First-principles data

Within HSE06, the (101̄0) surface of Nb-V compound NbV₂ (P6₃/mmc) (thickness t = 8.7 Å) is found to have an electronic DOS in a window of about ±0.2 eV centered on the Fermi energy of 0.716 states/eV per atom.
A film, in (001) orientation, of Sc-Ga-Al compound ScGaAl (~8 Å thick, indexed on the ordered crystal's axes) was studied in HSE06, where its electronic DOS in a window of about ±0.2 eV centered on the Fermi energy equals 0.348 states/eV per atom.